{"formula": "loss of one H atom from adsorbed COH to the Ru(10-11) surface, leaving CO* and H*", "xc": "rev-vdW-DF2", "O-H distance in the transition state (breaking bond) [Å]": 1.34, "magnitude of the transition state's imaginary frequency (rigid slab) [cm-1]": 1621, "net Bader charge on the adsorbate in the transition state [e]": -0.62, "zero-point correction to the forward barrier [eV]": -0.21}
{"formula": "CH3OH* + O* → CH3O* + OH* on W(110)", "xc": "rev-vdW-DF2", "O-H distance in the transition state (breaking bond) [Å]": 1.22, "H-O distance in the transition state (forming bond) [Å]": 1.19, "magnitude of the transition state's imaginary frequency (rigid slab) [cm-1]": 744, "net Bader charge on the adsorbate in the transition state [e]": -1.20, "zero-point correction to the forward barrier [eV]": -0.12}
{"formula": "H2O* + Cl* → HCl* + OH* on Mo(110)", "xc": "rev-vdW-DF2", "remark": "the saddle is mainly another motion than the bond's breaking", "O-H distance in the transition state (breaking bond) [Å]": 2.77, "H-Cl distance in the transition state (forming bond) [Å]": 1.32, "magnitude of the transition state's imaginary frequency (rigid slab) [cm-1]": 45, "net Bader charge on the adsorbate in the transition state [e]": -0.67, "zero-point correction to the forward barrier [eV]": -0.10}